Relaxed structures from a DFT study of Ge at the coincidence interface of Cu(111) with Si-terminated 3C-SiC(111)

They can include metastable forms and reference structures, such as a clean host or a free molecule. Learned potentials proposed many of the starting structures, and made any amorphous part.

A slab (C36Cu90GeSi36, net moment 4.2 μB), relaxed in r2SCAN with the first 31 atoms held:
163
Lattice="8.8487 2.1895 0 -6.3205 6.5684 0 0 0 35.41" pbc="T T F"
Si -2.102 2.193 14.074
Si 0.854 2.906 14.081
Si 3.801 3.646 14.077
Si -4.214 4.379 14.081
Si -1.255 5.105 14.096
Si 1.691 5.828 14.074
Si -6.311 6.565 14.053
Si -3.354 7.295 14.074
Si -0.404 8.031 14.081
C 4.23 1.941 14.643
C 2.111 4.127 14.643
C 5.064 4.869 14.643
C 1.278 1.195 14.693
C 7.186 2.686 14.693
C -0.829 3.401 14.708
C -2.944 5.589 14.708
C 0.008 6.327 14.708
C 2.941 7.057 14.693
Cu -1.25 2.238 16.516
Cu -0.014 4.308 16.505
Cu -2.566 4.429 16.505
Cu -3.741 6.535 16.516
Cu 1.226 6.544 16.516
Cu -6.311 6.565 16.517
Cu -1.185 6.579 16.505
Cu 1.317 2.078 16.568
Cu 3.895 2.175 16.596
Cu 6.401 2.278 16.568
Cu 2.481 4.3 16.596
Cu 5.029 4.463 16.596
Cu 3.686 6.581 16.568
Ge 2.96 7.046 4.81
Si -2.092 2.192 6.469
Si 0.843 2.919 6.469
Si 3.803 3.638 6.474
Si -1.253 5.097 6.469
Si 1.707 5.847 6.545
Si 4.627 6.57 6.545
Si -3.355 7.299 6.47
Si -0.421 8.024 6.47
Si 2.542 8.735 6.541
C 1.274 1.21 7.082
C 4.223 1.942 7.106
C 7.172 2.67 7.082
C -0.834 3.403 7.107
C 2.117 4.133 7.089
C 5.063 4.862 7.089
C -2.942 5.593 7.088
C 0.01 6.322 7.088
C 2.958 7.051 7.23
Si 1.273 1.214 9.008
Si 4.223 1.943 9.01
Si 7.171 2.674 9.008
Si -0.835 3.403 9.013
Si 2.114 4.131 9.014
Si 5.066 4.863 9.014
Si -2.939 5.592 9.014
Si 0.008 6.32 9.014
Si 2.958 7.052 9.101
C -0.412 1.698 9.624
C 2.536 2.428 9.625
C 5.489 3.16 9.625
C -2.52 3.891 9.634
C 0.429 4.618 9.634
C 3.381 5.34 9.647
C -4.619 6.086 9.642
C -1.675 6.807 9.63
C 1.264 7.541 9.642
Si -0.412 1.701 11.535
Si 2.537 2.428 11.542
Si 5.488 3.162 11.542
Si -2.52 3.891 11.549
Si 0.429 4.616 11.549
Si -4.621 6.082 11.549
Si -1.673 6.808 11.547
Si 1.266 7.54 11.549
Si 3.379 5.343 11.557
C -6.312 6.565 12.149
C -2.092 2.188 12.155
C 0.85 2.909 12.157
C 3.802 3.642 12.15
C -4.209 4.38 12.16
C -1.255 5.106 12.172
C 1.69 5.839 12.158
C -3.36 7.292 12.158
C -0.41 8.028 12.16
Cu -0.008 1.449 18.612
Cu 2.555 1.457 18.62
Cu 5.099 1.453 18.613
Cu -1.278 3.648 18.587
Cu 1.256 3.616 18.612
Cu 3.802 3.644 18.627
Cu 6.319 3.658 18.622
Cu 0.02 5.811 18.586
Cu 2.531 5.816 18.62
Cu -5.042 5.852 18.612
Cu -2.504 5.853 18.586
Cu 5.051 5.862 18.614
Cu 1.288 8.01 18.612
Cu 1.269 0.722 20.681
Cu -2.525 2.914 20.675
Cu -0.004 2.905 20.672
Cu 2.532 2.908 20.687
Cu 5.067 2.905 20.689
Cu 7.592 2.904 20.682
Cu -3.782 5.11 20.673
Cu -1.257 5.099 20.659
Cu 1.27 5.092 20.674
Cu 3.802 5.101 20.689
Cu -2.515 7.29 20.674
Cu 0.017 7.279 20.672
Cu 2.541 7.288 20.681
Cu -1.263 2.173 22.739
Cu 1.261 2.176 22.742
Cu 3.795 2.175 22.741
Cu 6.329 2.17 22.742
Cu -2.523 4.367 22.733
Cu 0.001 4.365 22.731
Cu 2.531 4.367 22.741
Cu 5.063 4.364 22.741
Cu -3.789 6.557 22.739
Cu -1.258 6.554 22.732
Cu 1.271 6.554 22.738
Cu 3.8 6.559 22.743
Cu 2.533 8.743 22.752
Cu -0.001 1.442 24.814
Cu 2.521 1.443 24.801
Cu 5.055 1.442 24.802
Cu -1.262 3.633 24.796
Cu 1.263 3.637 24.801
Cu 3.792 3.634 24.801
Cu 6.327 3.627 24.802
Cu -5.056 5.825 24.815
Cu -2.529 5.823 24.796
Cu 0.001 5.826 24.798
Cu 2.531 5.831 24.804
Cu 5.06 5.823 24.801
Cu 1.268 8.012 24.816
Cu -2.53 2.893 26.847
Cu -1.266 5.086 26.846
Cu 1.265 5.089 26.848
Cu -2.535 7.277 26.846
Cu 1.24 0.698 26.895
Cu -0.002 2.89 26.858
Cu 2.527 2.894 26.851
Cu 5.055 2.9 26.852
Cu 7.6 2.884 26.897
Cu -3.801 5.089 26.858
Cu 3.787 5.087 26.852
Cu 0.003 7.28 26.86
Cu 2.528 7.299 26.898
Cu -1.278 2.189 28.869
Cu 1.272 2.19 28.871
Cu 3.781 2.166 28.899
Cu 6.293 2.165 28.872
Cu 5.059 4.348 28.901
Cu -2.533 4.361 28.898
Cu -0.005 4.351 28.898
Cu 2.53 4.364 28.9
Cu -3.771 6.544 28.868
Cu -1.26 6.545 28.898
Cu 1.248 6.524 28.87
Cu 3.804 6.524 28.872
